Compound & Case & Theory & Remark & E_des of the gaseous product [eV] \\
\hline
β-Si3N4(0001) surface with 6.0 NH2 groups and 6.0 NH groups per nm² & etch step (*N)2(*NH)Si(OH) + HF(g) + H2O(g) → (*N)2SiF(OH)···*NH2 + H2O(g) (HF adding across the Si-N back bond (to *NH), with H2O as the proton's relay), computational cell spanning 1.50 nm² in the surface plane & HSE06-D3(BJ)//r2SCAN+rVV10 & not checked against measurements; a better way to the gas may need less & 0.66 \\